the aqueous cleavage of the Ge-Si bond of GeH(OH)2-SiH3 (a cluster model of SiGe) by F⁻, 3 further explicit waters, etchant at 1 mol/L, associative path; ωB97M-V/C-PCM//B3LYP-D4 (remark: this method missed its lab check; ωB97M-V's barriers for Ge and SiGe are far above those from measured etch rates); Gibbs free energy barrier at 25 °C (largest rise from the reactants or any preceding minimum): 121.0 kJ mol⁻¹; log10(k_Eyring/s⁻¹) per bond at 25 °C with 1 mol/L etchant: -8.4
α-quartz silica (space group No. 154), sulfur-for-oxygen substitution paired with an oxygen-site vacancy, spin magnetic moments of 1 and 0 μB in charge states -1 and -2, respectively, metastable in charge state -2; HISS (remark: the same atoms are lower as another defect; such barriers missed their lab check, and real ones can be far lower); classical barrier to electron trapping by the defect in charge state -1, from configuration-coordinate curves: 0.59 eV; Marcus barrier for conduction-band electron capture by the -1 charge state: 0.43 eV